Calculated properties

Formula & Symmetry & System & Theory & Remark & Result \\
\hline
decomposition of ZrBr* to Zr* and Br* on Si-terminated ZrSi₂(021) (c < a < b) & - & - & harmonic transition-state theory on r2SCAN+rVV10//rev-vdW-DF2 & the same calculation in rev-vdW-DF2 missed its lab check on barriers & log10 of the forward rate constant in s⁻¹ (200 °C) -1.1; log10 of the forward rate constant in s⁻¹ (300 °C) 1.2; log10 of the forward rate constant in s⁻¹ (400 °C) 2.9; log10 of the backward rate constant in s⁻¹ (300 °C, per site at unit coverages) 6.8 \\
substitutional vanadium on an iridium site in a-Ir₄₅Ta₅₅ & - & site average & PBEsol on r2SCAN geometries & not checked against measurements; a learned potential made the glass; only 2 sites gave a value & substitution energy (against bulk V and bulk Ir) 0.71 eV \\
gaseous NbF4(OtBu) & - & name: (tert-butoxo)tetrafluoroniobium & binary-encounter-Bethe (BEB) theory on G0W0 levels//ωB97X-D3(BJ) & not checked against measurements & total electron-impact ionization cross section at 15 eV 0.685 Å²; total electron-impact ionization cross section at 20 eV 4.49 Å²; total electron-impact ionization cross section at 30 eV 11.1 Å²; total electron-impact ionization cross section at 50 eV 17.6 Å²; total electron-impact ionization cross section at 70 eV 19.9 Å²; total electron-impact ionization cross section at 100 eV 20.5 Å² \\
amorphous Ga-Zn oxide (Ga:Zn = 1:5) & - & O atom (bonded to 1 Ga and 2 Zn; 3.77 Å from the defect) at an O vacancy holding one H (charge -1; as H on metal; the missing O was bonded to 1 Ga and 3 Zn; nearest metals Ga at 1.6 Å, Zn at 1.8 Å, Zn at 2.1 Å, Zn at 2.7 Å and Ga at 3.2 Å) & HSE06 on r2SCAN geometries & such values missed their lab check; a learned potential made the glass; metals trap two of the electrons, and in HSE06 such forms are almost never as stable as charge +1 & quadrupole coupling C_Q of ¹⁷O 4.94 MHz \\
hydroxylated monoclinic ZrO₂(-111) surface (4.5 bridging OH/nm²) & - & Si atom (bonded to 2 H and 2 N, and to O of the surface) of intact adsorbed SiH2(NHtBu)2, adsorbate coverage of 0.75 per nm² & PBEsol ΔSCF on r2SCAN+rVV10 geometries & its lab check passed, but had no case like this; a bond of the surface opens & core-level Si 2p3/2 binding energy (from the vacuum level of the adsorbate-free surface, calibrated to one measured line) 105.78 eV \\
OsAl & Pm-3m, No. 221 & neutral V_{Al} & optB86b-vdW on r2SCAN geometries & not checked against measurements; the vacancy reconstructs & formation energy (against bulk Al) 2.98 eV \\
beta-silicon nitride & - & C_{Si}, M_tot = 1 μ_B at q = -3, M_tot = 0 μ_B at q = -4 & r2SCAN & one charge is never the lowest (negative U); it has rearranged away from the named sites; the same atoms are lower as another defect; an unsure charge correction; such values missed their lab check & relaxation energy (charge -3, from the geometry of charge -4) 2.08 eV; Huang Rhys factor (charge -3, from the geometry of charge -4) 47; effective phonon energy (charge -3, along the -3/-4 configuration coordinate) 42 meV; relaxation energy (charge -4, from the geometry of charge -3) 1.69 eV; Huang Rhys factor (charge -4, from the geometry of charge -3) 30; effective phonon energy (charge -4, along the -3/-4 configuration coordinate) 53 meV \\
2H-aluminum nitride & - & Si_{Al}-O_{N} pair, charge -1, spin 1/2, about Cs symmetry, nucleus: Al with 4 N at 1.87 to 1.91 Å, 5.13 Å from the atom with the most spin, mean of 2 alike & PBEsol on HSE06 geometries & the isotropic part lacks core polarization & isotropic ²⁷Al hyperfine coupling a 22.8 MHz; axial ²⁷Al hyperfine coupling b (A∥ = a + 2b) 0.80 MHz \\